Relaxed structures from a DFT study of the etch step *Ga + *OH + HF(g) + NH3(g) → *Ga-F + H2O(g) + NH3(g) (HF turning OH into H2O, with NH3 as the proton's relay) on hydroxylated β-Ga2O3(010), with 5.8 terminal OH and 5.8 bridging OH per nm²

They can include metastable forms, forms that only their symmetry keeps from distorting, and reference structures, such as a clean host or a free molecule. Many lattices were held, and may come from another functional. Learned potentials proposed many of the starting structures, and made any amorphous part.

A slab (1 F, 48 Ga, 31 H and 87 O atoms), relaxed in r2SCAN+rVV10 with the first 64 atoms held:
167
Lattice="11.595 0 0 -2.9132 11.8541 0 0 0 27.5" pbc="T T F"
H 0.086 2.013 6
H 5.876 2.017 6.003
H 3.481 5.823 6.08
H 9.279 5.826 6.08
H 0.776 6.104 6.14
H 6.575 6.106 6.142
H 3.143 9.469 6.338
H 8.938 9.467 6.337
O 2.661 6.245 6.365
O 8.458 6.245 6.366
O -0.102 5.953 6.536
O 5.697 5.956 6.537
O 2.764 10.25 6.752
O 8.56 10.249 6.751
O -0.211 1.915 6.909
O 5.583 1.913 6.912
H -0.789 7.461 7.334
H 5.008 7.463 7.335
H 4.661 0.448 7.402
H 10.461 0.448 7.402
H -1.98 11.414 7.382
H 3.818 11.414 7.382
H 4.384 3.201 7.571
H 10.173 3.206 7.567
Ga 0.117 4.928 8.009
Ga 5.914 4.929 8.009
Ga 2.827 6.977 7.999
Ga 8.624 6.977 8
O 1.466 0.061 8.066
O 7.263 0.061 8.067
O -1.32 7.886 8.054
O 4.477 7.888 8.054
O 1.3 11.826 8.139
O 7.098 11.827 8.137
O 1.547 3.789 8.156
O 7.344 3.789 8.156
O 4.306 3.982 8.152
O 10.102 3.982 8.155
O 1.374 8.075 8.207
O 7.172 8.075 8.207
Ga 1.709 9.922 8.244
Ga 7.506 9.922 8.243
Ga 1.116 1.959 8.26
Ga 6.912 1.959 8.261
Ga 2.921 4.041 9.534
Ga 8.717 4.042 9.535
Ga 4.236 1.048 9.645
Ga 10.034 1.049 9.644
O 2.686 2.036 9.598
O 8.483 2.036 9.598
O 0.06 5.902 9.586
O 5.857 5.903 9.587
O 2.857 5.961 9.554
O 8.654 5.961 9.555
Ga -0.029 7.827 9.558
Ga 5.768 7.827 9.558
O 0.17 9.835 9.603
O 5.967 9.835 9.604
Ga -1.381 10.825 9.586
Ga 4.416 10.825 9.586
O 2.834 9.941 9.747
O 8.632 9.941 9.747
O 0.026 1.931 9.768
O 5.823 1.93 9.769
O -1.295 7.891 11.046
O 4.503 7.889 11.046
O 1.545 3.85 11.138
O 7.341 3.847 11.138
O 4.151 3.972 11.054
O 9.947 3.969 11.054
Ga -0.037 4.837 11.076
Ga 5.762 4.839 11.076
Ga 2.898 7.002 11.08
Ga 8.695 7.004 11.079
O 1.327 8.014 11.145
O 7.125 8.016 11.147
O 4.275 0.047 11.197
O 10.076 0.048 11.196
Ga 1.326 1.873 11.227
Ga 7.123 1.869 11.229
Ga 1.556 9.991 11.221
Ga 7.35 9.992 11.226
O -1.402 11.816 11.161
O 4.396 11.813 11.166
Ga 2.985 4.042 12.575
Ga 8.78 4.038 12.576
O 0.046 5.903 12.582
O 5.849 5.907 12.581
O 2.814 5.96 12.605
O 8.614 5.958 12.601
Ga -0.128 7.82 12.577
Ga 5.669 7.825 12.579
Ga 4.351 1.061 12.749
Ga 10.151 1.063 12.747
O 2.772 2.059 12.674
O 8.568 2.055 12.673
O 0.097 9.801 12.666
O 5.896 9.801 12.665
Ga -1.476 10.812 12.715
Ga 4.324 10.813 12.729
O 0.171 1.936 12.755
O 5.966 1.928 12.757
O 2.712 9.93 12.76
O 8.508 9.933 12.771
O 4.293 4.003 14.019
O 10.092 4 14.017
O 4.385 7.848 14.039
O -1.422 7.856 14.035
Ga 0.082 4.894 14.109
Ga 5.882 4.892 14.103
O 1.644 3.915 14.19
O 7.441 3.91 14.18
Ga 8.595 6.946 14.155
Ga 2.799 6.956 14.158
O 1.235 7.939 14.181
O 7.048 7.95 14.194
O 4.263 0.027 14.278
O 10.065 0.033 14.272
Ga 1.408 1.905 14.277
Ga 7.208 1.898 14.277
Ga 1.448 9.952 14.251
Ga 7.249 9.962 14.272
O -1.431 11.834 14.267
O 4.357 11.827 14.286
Ga 3.215 3.999 15.543
Ga 9.018 3.991 15.544
O 0.105 5.945 15.647
O 5.908 5.945 15.636
Ga -0.309 7.837 15.554
Ga 5.502 7.844 15.557
O 0.043 9.687 15.629
O 5.837 9.692 15.609
O 0.014 1.965 15.656
O 5.816 1.981 15.662
O 2.778 2.166 15.667
O 8.572 2.165 15.668
O 2.857 5.893 15.708
O 8.653 5.881 15.7
Ga 4.213 1.026 15.847
O 2.738 9.864 15.757
O 8.528 9.946 15.838
Ga -1.408 10.798 15.795
Ga 4.386 10.796 15.836
Ga 10.003 1.018 15.856
H 5.757 2.759 16.25
H -0.001 2.709 16.286
H -0.359 5.443 16.367
H 5.45 5.453 16.363
H 3.395 6.408 16.388
H 9.191 6.404 16.379
H 2.208 10.284 16.478
H 7.985 10.443 16.526
O 4.547 4.047 16.898
O 10.346 4.05 16.901
O -1.411 7.519 17.029
O 4.436 7.509 17.049
H -1.888 8.293 17.344
F -1.174 11.678 17.327
O 1.564 11.839 17.311
O 7.24 11.775 17.281
H 4.05 8.292 17.455
O 4.505 11.509 17.486
H 6.353 11.637 17.664
H 0.696 11.655 17.706
H 6.572 0.032 17.766
H 4.245 4.026 17.811
H 10.04 4.04 17.813

A slab (1 F, 48 Ga, 31 H and 87 O atoms), relaxed in r2SCAN+rVV10 with the first 64 atoms held:
167
Lattice="11.595 0 0 -2.9132 11.8541 0 0 0 27.5" pbc="T T F"
H 0.086 2.013 6
H 5.876 2.017 6.003
H 3.481 5.823 6.08
H 9.279 5.826 6.08
H 0.776 6.104 6.14
H 6.575 6.106 6.142
H 3.143 9.469 6.338
H 8.938 9.467 6.337
O 2.661 6.245 6.366
O 8.458 6.245 6.366
O -0.102 5.953 6.536
O 5.697 5.956 6.538
O 2.764 10.25 6.752
O 8.56 10.249 6.75
O -0.211 1.915 6.909
O 5.583 1.913 6.912
H -0.789 7.461 7.334
H 5.008 7.463 7.335
H 4.661 0.448 7.402
H 10.461 0.448 7.402
H -1.98 11.414 7.382
H 3.818 11.414 7.382
H 4.384 3.201 7.571
H 10.173 3.206 7.567
Ga 0.117 4.928 8.009
Ga 5.914 4.929 8.009
Ga 2.827 6.977 7.999
Ga 8.624 6.977 8
O 1.466 0.061 8.066
O 7.262 0.062 8.067
O -1.32 7.886 8.054
O 4.476 7.888 8.054
O 1.3 11.826 8.138
O 7.098 11.827 8.137
O 1.547 3.789 8.156
O 7.344 3.789 8.156
O 4.306 3.982 8.152
O 10.102 3.982 8.155
O 1.374 8.075 8.206
O 7.172 8.075 8.206
Ga 1.709 9.922 8.244
Ga 7.506 9.922 8.244
Ga 1.116 1.959 8.26
Ga 6.912 1.959 8.261
Ga 2.921 4.041 9.534
Ga 8.717 4.042 9.535
Ga 4.236 1.048 9.644
Ga 10.034 1.049 9.644
O 2.686 2.036 9.598
O 8.483 2.036 9.598
O 0.06 5.902 9.586
O 5.857 5.903 9.587
O 2.857 5.961 9.554
O 8.654 5.961 9.554
Ga -0.03 7.827 9.558
Ga 5.768 7.827 9.558
O 0.17 9.834 9.603
O 5.967 9.835 9.604
Ga -1.381 10.825 9.586
Ga 4.416 10.825 9.586
O 2.834 9.941 9.747
O 8.632 9.941 9.747
O 0.026 1.931 9.768
O 5.823 1.93 9.769
O -1.292 7.895 11.046
O 1.546 3.848 11.139
O 7.343 3.85 11.137
O 4.154 3.973 11.054
O 9.949 3.97 11.054
Ga -0.035 4.838 11.075
Ga 5.763 4.847 11.087
Ga 2.898 7.002 11.08
Ga 8.699 7.005 11.078
O 4.506 7.885 11.051
O 1.328 8.015 11.146
O 7.126 8.011 11.148
O 4.277 0.049 11.196
O 10.075 0.046 11.195
Ga 1.326 1.87 11.229
Ga 7.123 1.872 11.223
Ga 1.551 9.992 11.221
Ga 7.353 9.988 11.225
O -1.404 11.813 11.165
O 4.396 11.815 11.161
Ga 2.989 4.04 12.575
Ga 8.781 4.046 12.573
O 0.048 5.906 12.58
O 5.847 5.894 12.608
O 2.817 5.959 12.604
O 8.619 5.965 12.602
Ga -0.126 7.825 12.58
Ga 5.673 7.813 12.585
Ga 4.351 1.059 12.748
Ga 10.155 1.059 12.745
O 2.771 2.057 12.672
O 8.571 2.055 12.666
O 0.097 9.81 12.664
O 5.9 9.795 12.664
Ga -1.479 10.816 12.729
Ga 4.326 10.803 12.713
O 0.173 1.929 12.76
O 5.963 1.938 12.755
O 2.707 9.937 12.761
O 8.506 9.932 12.768
O 4.29 3.983 14.025
O 10.093 3.994 14.017
O -1.419 7.86 14.035
O 4.382 7.862 14.037
Ga 0.08 4.895 14.104
Ga 5.875 4.871 14.139
Ga 2.797 6.967 14.149
Ga 7.223 1.893 14.242
O 1.637 3.908 14.187
O 7.453 3.915 14.17
Ga 8.596 6.958 14.155
O 7.034 7.943 14.201
O 1.236 7.951 14.174
O 10.072 0.035 14.277
O 4.28 0.051 14.291
Ga 1.422 1.897 14.28
Ga 1.444 9.968 14.254
Ga 7.245 9.959 14.265
O -1.431 11.83 14.286
O 4.383 11.822 14.258
Ga 3.188 4.015 15.54
Ga 9.004 4.001 15.535
O 0.101 5.953 15.633
Ga 5.487 7.846 15.563
Ga -0.304 7.851 15.553
O 0.049 9.698 15.619
O 5.839 9.702 15.631
O 0.039 1.967 15.683
O 5.885 2.014 15.698
O 2.806 2.177 15.663
O 8.572 2.164 15.662
O 2.84 5.904 15.687
O 5.882 5.932 15.67
O 8.648 5.892 15.701
Ga 10.016 1.032 15.846
O 2.74 9.884 15.775
O 8.539 9.904 15.785
Ga -1.397 10.813 15.845
Ga 4.386 10.812 15.818
Ga 4.257 1.07 15.86
H -0.036 2.757 16.255
H -0.354 5.458 16.36
H 5.403 5.471 16.395
H 3.368 6.403 16.386
H 9.184 6.411 16.382
H 6.422 1.883 16.497
H 2.195 10.327 16.474
H 7.998 10.327 16.5
O 10.341 4.041 16.885
F 4.329 4.158 16.968
O -1.386 7.515 17.034
O 4.4 7.527 17.038
O 1.565 11.848 17.308
O 7.294 11.839 17.311
H -1.796 8.294 17.425
H 3.959 8.306 17.391
O 4.452 11.753 17.368
O -1.19 11.558 17.473
H 0.686 11.714 17.712
H 6.424 11.711 17.727
H 0.933 0.177 17.761
H 10.047 4.038 17.801
H 3.57 11.781 17.774

A slab (1 F, 48 Ga, 31 H and 87 O atoms), relaxed in r2SCAN+rVV10 with the first 64 atoms held:
167
Lattice="11.595 0 0 -2.9132 11.8541 0 0 0 27.5" pbc="T T F"
H 0.086 2.013 6
H 5.876 2.017 6.003
H 3.481 5.823 6.08
H 9.279 5.826 6.08
H 0.776 6.104 6.14
H 6.575 6.106 6.142
H 3.143 9.469 6.338
H 8.938 9.467 6.337
O 2.661 6.245 6.365
O 8.458 6.245 6.366
O -0.102 5.953 6.536
O 5.697 5.956 6.537
O 2.764 10.25 6.752
O 8.56 10.249 6.751
O -0.211 1.915 6.909
O 5.583 1.913 6.912
H -0.789 7.461 7.334
H 5.008 7.463 7.335
H 4.661 0.448 7.402
H 10.461 0.448 7.402
H -1.98 11.414 7.382
H 3.818 11.414 7.382
H 4.384 3.201 7.571
H 10.173 3.206 7.567
Ga 0.117 4.928 8.009
Ga 5.914 4.929 8.009
Ga 2.827 6.977 7.999
Ga 8.624 6.977 8
O 1.466 0.061 8.066
O 7.263 0.061 8.067
O -1.32 7.886 8.054
O 4.477 7.888 8.054
O 1.3 11.826 8.139
O 7.098 11.827 8.137
O 1.547 3.789 8.156
O 7.344 3.789 8.156
O 4.306 3.982 8.152
O 10.102 3.982 8.155
O 1.374 8.075 8.207
O 7.172 8.075 8.207
Ga 1.709 9.922 8.244
Ga 7.506 9.922 8.243
Ga 1.116 1.959 8.26
Ga 6.912 1.959 8.261
Ga 2.921 4.041 9.534
Ga 8.717 4.042 9.535
Ga 4.236 1.048 9.645
Ga 10.034 1.049 9.644
O 2.686 2.036 9.598
O 8.483 2.036 9.598
O 0.06 5.902 9.586
O 5.857 5.903 9.587
O 2.857 5.961 9.554
O 8.654 5.961 9.555
Ga -0.029 7.827 9.558
Ga 5.768 7.827 9.558
O 0.17 9.835 9.603
O 5.967 9.835 9.604
Ga -1.381 10.825 9.586
Ga 4.416 10.825 9.586
O 2.834 9.941 9.747
O 8.632 9.941 9.747
O 0.026 1.931 9.768
O 5.823 1.93 9.769
O 4.153 3.97 11.048
O -1.293 7.889 11.047
O 4.504 7.887 11.048
O 1.544 3.847 11.136
O 7.342 3.848 11.139
O 9.948 3.969 11.054
Ga -0.037 4.837 11.074
Ga 5.762 4.839 11.076
Ga 2.898 7.002 11.081
Ga 8.696 7.003 11.081
O 1.329 8.016 11.146
O 7.126 8.014 11.146
O 4.277 0.05 11.198
O 10.075 0.048 11.196
Ga 1.326 1.867 11.228
Ga 7.124 1.869 11.228
Ga 1.555 9.993 11.224
Ga 7.353 9.992 11.223
O -1.402 11.812 11.166
O 4.397 11.813 11.166
Ga 2.982 4.04 12.562
Ga 8.781 4.041 12.575
O 0.05 5.905 12.578
O 5.849 5.902 12.584
O 2.817 5.96 12.607
O 8.616 5.96 12.605
Ga -0.123 7.823 12.578
Ga 5.672 7.821 12.579
Ga 10.152 1.062 12.747
O 2.77 2.056 12.674
O 8.57 2.057 12.674
O 0.1 9.803 12.667
O 5.897 9.8 12.665
Ga -1.473 10.814 12.731
Ga 4.325 10.813 12.729
Ga 4.354 1.063 12.751
O 0.171 1.931 12.756
O 5.97 1.929 12.758
O 2.712 9.936 12.764
O 8.51 9.933 12.763
O 4.293 3.995 13.997
O 10.093 4 14.017
O -1.41 7.849 14.038
O 4.387 7.85 14.04
Ga 0.082 4.897 14.103
Ga 5.878 4.885 14.105
O 1.641 3.911 14.179
O 7.443 3.91 14.188
Ga 2.805 6.953 14.163
Ga 8.601 6.954 14.159
O 1.248 7.941 14.185
O 7.042 7.942 14.186
O 4.27 0.039 14.284
O 10.066 0.033 14.275
Ga 1.41 1.896 14.278
Ga 7.215 1.894 14.273
Ga 1.452 9.961 14.259
Ga 7.251 9.959 14.257
O -1.432 11.828 14.288
O 4.364 11.826 14.286
Ga 3.202 3.997 15.511
Ga 9.018 3.996 15.543
O 0.122 5.948 15.636
O 5.913 5.944 15.637
Ga -0.293 7.846 15.556
Ga 5.507 7.853 15.555
O 0.049 9.695 15.615
O 5.848 9.7 15.616
O 0.025 1.973 15.667
O 5.818 1.981 15.663
O 2.783 2.177 15.674
O 8.576 2.166 15.669
O 2.878 5.877 15.71
O 8.66 5.888 15.706
O 2.743 9.885 15.773
O 8.541 9.888 15.776
Ga -1.402 10.803 15.843
Ga 4.392 10.803 15.842
Ga 4.209 1.028 15.862
Ga 10.01 1.022 15.85
H 5.831 2.726 16.284
H -0.038 2.754 16.252
H -0.333 5.454 16.364
H 5.459 5.488 16.375
H 3.406 6.391 16.401
H 9.198 6.405 16.387
H 2.206 10.313 16.488
H 8.003 10.315 16.49
F 4.493 4.045 16.858
O 10.357 4.045 16.89
O -1.365 7.506 17.043
O 4.44 7.501 17.039
O 1.544 11.825 17.311
O 7.33 11.833 17.312
H -1.763 8.284 17.446
H 4.059 8.272 17.472
O -1.22 11.554 17.471
O 4.565 11.55 17.473
H 0.674 11.683 17.729
H 6.455 11.684 17.719
H 0.872 0.118 17.762
H 6.643 0.077 17.776
H 10.066 4.023 17.807

A slab (1 F, 48 Ga, 31 H and 87 O atoms), relaxed in r2SCAN+rVV10 with the first 64 atoms held:
167
Lattice="11.595 0 0 -2.9132 11.8541 0 0 0 27.5" pbc="T T F"
H 0.086 2.013 6
H 5.876 2.017 6.003
H 3.481 5.823 6.08
H 9.279 5.826 6.08
H 0.776 6.104 6.14
H 6.575 6.106 6.142
H 3.143 9.469 6.338
H 8.938 9.467 6.337
O 2.661 6.245 6.365
O 8.458 6.245 6.366
O -0.102 5.953 6.536
O 5.697 5.956 6.537
O 2.764 10.25 6.752
O 8.56 10.249 6.751
O -0.211 1.915 6.909
O 5.583 1.913 6.912
H -0.789 7.461 7.334
H 5.008 7.463 7.335
H 4.661 0.448 7.402
H 10.461 0.448 7.402
H -1.98 11.414 7.382
H 3.818 11.414 7.382
H 4.384 3.201 7.571
H 10.173 3.206 7.567
Ga 0.117 4.928 8.009
Ga 5.914 4.929 8.009
Ga 2.827 6.977 7.999
Ga 8.624 6.977 8
O 1.466 0.061 8.066
O 7.263 0.061 8.067
O -1.32 7.886 8.054
O 4.477 7.888 8.054
O 1.3 11.826 8.139
O 7.098 11.827 8.137
O 1.547 3.789 8.156
O 7.344 3.789 8.156
O 4.306 3.982 8.152
O 10.102 3.982 8.155
O 1.374 8.075 8.207
O 7.172 8.075 8.207
Ga 1.709 9.922 8.244
Ga 7.506 9.922 8.243
Ga 1.116 1.959 8.26
Ga 6.912 1.959 8.261
Ga 2.921 4.041 9.534
Ga 8.717 4.042 9.535
Ga 4.236 1.048 9.645
Ga 10.034 1.049 9.644
O 2.686 2.036 9.598
O 8.483 2.036 9.598
O 0.06 5.902 9.586
O 5.857 5.903 9.587
O 2.857 5.961 9.554
O 8.654 5.961 9.555
Ga -0.029 7.827 9.558
Ga 5.768 7.827 9.558
O 0.17 9.835 9.603
O 5.967 9.835 9.604
Ga -1.381 10.825 9.586
Ga 4.416 10.825 9.586
O 2.834 9.941 9.747
O 8.632 9.941 9.747
O 0.026 1.931 9.768
O 5.823 1.93 9.769
O -1.295 7.89 11.046
O 4.503 7.889 11.046
O 1.545 3.85 11.138
O 7.341 3.847 11.138
O 4.151 3.972 11.054
O 9.947 3.969 11.054
Ga -0.037 4.838 11.076
Ga 5.762 4.839 11.076
Ga 2.898 7.002 11.08
Ga 8.695 7.004 11.08
O 1.327 8.014 11.146
O 7.125 8.016 11.147
O 4.275 0.047 11.197
O 10.077 0.048 11.196
Ga 1.326 1.873 11.228
Ga 7.124 1.869 11.229
Ga 1.556 9.991 11.221
Ga 7.35 9.992 11.226
O -1.402 11.816 11.161
O 4.396 11.813 11.165
Ga 2.985 4.041 12.575
Ga 8.781 4.038 12.576
O 0.046 5.903 12.583
O 5.849 5.907 12.581
O 2.814 5.96 12.606
O 8.615 5.958 12.601
Ga -0.128 7.82 12.578
Ga 5.669 7.825 12.579
Ga 4.351 1.06 12.749
Ga 10.152 1.063 12.747
O 2.772 2.059 12.674
O 8.569 2.055 12.673
O 0.097 9.801 12.666
O 5.896 9.801 12.665
Ga -1.476 10.812 12.715
Ga 4.324 10.813 12.729
O 0.171 1.935 12.755
O 5.967 1.928 12.757
O 2.712 9.93 12.76
O 8.508 9.933 12.771
O 4.293 4.003 14.019
O 10.093 4 14.017
O 4.385 7.847 14.039
O -1.421 7.856 14.036
Ga 0.083 4.894 14.109
Ga 5.882 4.892 14.103
O 1.644 3.915 14.19
O 7.442 3.91 14.18
Ga 8.596 6.946 14.155
Ga 2.8 6.956 14.158
O 1.236 7.939 14.182
O 7.049 7.95 14.194
O 4.263 0.027 14.278
O 10.066 0.033 14.272
Ga 1.408 1.905 14.277
Ga 7.209 1.897 14.277
Ga 1.449 9.951 14.251
Ga 7.25 9.961 14.272
O -1.431 11.834 14.267
O 4.357 11.826 14.286
Ga 3.215 3.998 15.544
Ga 9.019 3.99 15.544
O 0.106 5.945 15.647
O 5.909 5.945 15.636
Ga -0.309 7.837 15.554
Ga 5.503 7.844 15.558
O 0.044 9.687 15.629
O 5.838 9.692 15.609
O 0.014 1.965 15.657
O 5.817 1.981 15.662
O 2.778 2.165 15.667
O 8.573 2.165 15.668
O 2.858 5.893 15.708
O 8.654 5.88 15.7
Ga 4.214 1.026 15.847
O 2.739 9.864 15.757
O 8.529 9.946 15.838
Ga -1.407 10.798 15.795
Ga 4.387 10.796 15.836
Ga 10.003 1.016 15.856
H 5.757 2.759 16.25
H -0.004 2.71 16.284
H -0.358 5.444 16.367
H 5.451 5.452 16.363
H 3.395 6.408 16.388
H 9.191 6.402 16.379
H 2.209 10.284 16.478
H 7.985 10.441 16.526
O 4.548 4.047 16.898
O 10.347 4.049 16.901
O -1.408 7.518 17.03
O 4.436 7.508 17.05
H -1.884 8.293 17.349
F -1.174 11.677 17.328
O 1.565 11.84 17.311
O 7.24 11.775 17.283
H 4.051 8.291 17.456
O 4.505 11.508 17.486
H 6.352 11.637 17.664
H 0.697 11.655 17.707
H 6.572 0.031 17.765
H 4.246 4.023 17.811
H 10.041 4.033 17.813

A slab (1 F, 48 Ga, 31 H and 87 O atoms), relaxed in r2SCAN+rVV10 with the first 64 atoms held:
167
Lattice="11.595 0 0 -2.9132 11.8541 0 0 0 27.5" pbc="T T F"
H 0.086 2.013 6
H 5.876 2.017 6.003
H 3.481 5.823 6.08
H 9.279 5.826 6.08
H 0.776 6.104 6.14
H 6.575 6.106 6.142
H 3.143 9.469 6.338
H 8.938 9.467 6.337
O 2.661 6.245 6.365
O 8.458 6.245 6.366
O -0.102 5.953 6.536
O 5.697 5.956 6.537
O 2.764 10.25 6.752
O 8.56 10.249 6.751
O -0.211 1.915 6.909
O 5.583 1.913 6.912
H -0.789 7.461 7.334
H 5.008 7.463 7.335
H 4.661 0.448 7.402
H 10.461 0.448 7.402
H -1.98 11.414 7.382
H 3.818 11.414 7.382
H 4.384 3.201 7.571
H 10.173 3.206 7.567
Ga 0.117 4.928 8.009
Ga 5.914 4.929 8.009
Ga 2.827 6.977 7.999
Ga 8.624 6.977 8
O 1.466 0.061 8.066
O 7.263 0.061 8.067
O -1.32 7.886 8.054
O 4.477 7.888 8.054
O 1.3 11.826 8.139
O 7.098 11.827 8.137
O 1.547 3.789 8.156
O 7.344 3.789 8.156
O 4.306 3.982 8.152
O 10.102 3.982 8.155
O 1.374 8.075 8.207
O 7.172 8.075 8.207
Ga 1.709 9.922 8.244
Ga 7.506 9.922 8.243
Ga 1.116 1.959 8.26
Ga 6.912 1.959 8.261
Ga 2.921 4.041 9.534
Ga 8.717 4.042 9.535
Ga 4.236 1.048 9.645
Ga 10.034 1.049 9.644
O 2.686 2.036 9.598
O 8.483 2.036 9.598
O 0.06 5.902 9.586
O 5.857 5.903 9.587
O 2.857 5.961 9.554
O 8.654 5.961 9.555
Ga -0.029 7.827 9.558
Ga 5.768 7.827 9.558
O 0.17 9.835 9.603
O 5.967 9.835 9.604
Ga -1.381 10.825 9.586
Ga 4.416 10.825 9.586
O 2.834 9.941 9.747
O 8.632 9.941 9.747
O 0.026 1.931 9.768
O 5.823 1.93 9.769
O 1.549 3.849 11.129
O 7.337 3.86 11.136
O 4.152 3.977 11.072
O 9.938 3.977 11.065
Ga -0.038 4.83 11.07
Ga 5.761 4.856 11.095
Ga 2.904 6.999 11.082
Ga 8.705 7.003 11.081
O -1.289 7.895 11.051
O 4.515 7.88 11.057
O 1.331 8.006 11.141
O 7.127 8.007 11.148
O 4.282 0.043 11.192
O 10.072 0.049 11.196
Ga 1.327 1.873 11.222
Ga 7.12 1.88 11.223
Ga 1.553 9.984 11.218
Ga 7.355 9.992 11.224
O -1.396 11.814 11.16
O 4.387 11.821 11.157
O 8.557 2.061 12.649
Ga 2.985 4.042 12.59
Ga 8.755 4.056 12.588
O 0.034 5.896 12.574
O 5.816 5.878 12.636
O 2.825 5.966 12.615
O 8.6 5.977 12.612
Ga -0.111 7.813 12.581
Ga 5.697 7.814 12.584
Ga 4.354 1.057 12.737
Ga 10.141 1.068 12.747
O 0.17 1.919 12.749
O 2.775 2.052 12.662
O 0.109 9.796 12.659
O 5.914 9.808 12.659
O 2.72 9.919 12.747
Ga -1.464 10.802 12.713
Ga 4.331 10.797 12.702
O 5.944 1.976 12.756
O 8.52 9.927 12.759
O 10.027 3.998 14.044
O 4.418 7.893 14.044
O 1.573 3.897 14.091
Ga 0.007 4.875 14.091
Ga 2.842 6.986 14.15
O -1.372 7.814 14.063
Ga 1.428 1.85 14.247
Ga 7.223 1.902 14.233
O 7.413 3.918 14.193
O 4.183 4.015 14.162
Ga 5.809 4.825 14.154
Ga 8.608 6.964 14.172
O 1.276 7.957 14.174
O 7.061 7.979 14.189
Ga 1.466 9.961 14.247
O 4.369 11.828 14.235
O 4.311 0.036 14.27
O 10.107 0.065 14.292
Ga 7.267 9.997 14.259
O -1.402 11.8 14.274
Ga 2.823 4.037 15.548
Ga 5.547 7.899 15.544
O 2.842 2.15 15.612
O 8.573 2.123 15.591
Ga 8.968 3.992 15.61
O 0.148 5.923 15.611
O 5.941 5.975 15.62
Ga -0.243 7.839 15.57
O 0.079 9.696 15.614
O 5.862 9.75 15.631
O 0.081 2.013 15.658
O 8.678 5.928 15.723
O 2.983 5.962 15.711
Ga 4.284 1.057 15.83
O 5.898 2.038 15.753
O 2.772 9.874 15.766
O 8.557 9.896 15.775
Ga -1.378 10.796 15.843
Ga 4.397 10.843 15.806
Ga 10.054 1.092 15.869
H 0.647 5.472 16.328
H 0.325 2.614 16.385
H 9.248 6.417 16.388
H 3.508 6.468 16.406
H 6.474 1.733 16.483
H 5.849 5.626 16.513
H 2.217 10.289 16.471
H 8.021 10.325 16.489
F 1.595 4.133 16.937
O -1.259 7.506 17.086
O 4.573 7.513 17.086
O 9.871 3.804 17.183
O 4.416 11.825 17.334
O 1.552 11.852 17.297
O 7.353 11.852 17.3
H -1.6 8.291 17.527
O -1.193 11.543 17.472
H 10.201 4.623 17.565
H 4.224 8.272 17.563
H 0.665 11.723 17.687
H 0.904 0.105 17.78
H 3.548 11.778 17.765
H 6.505 11.765 17.762
